First-principles data

r2SCAN+rVV10 run on a shorted capacitor of polar (Pca21) Hf0.5Zr0.5O2 (001) between Ti-ended TiN(111) electrodes, 8 cation planes thick, ordered alloy, rock-salt TiN strained to fit the film, abrupt single-domain model, polarization counted from cubic fluorite, with Ta in place of all the outermost cations and 1/2 O added for each outermost cation at its top interface, polarized toward the top interface, at the interface that the polarization points away from (remark: not checked against measurements) finished: number of contacts from film Hf to electrode Ti, normalized by interface area = 13.9 per nm², shortest distance from a film hafnium atom to an electrode titanium atom = 2.94 Å, average Hf(film)–Ti(electrode) contact distance = 3.47 Å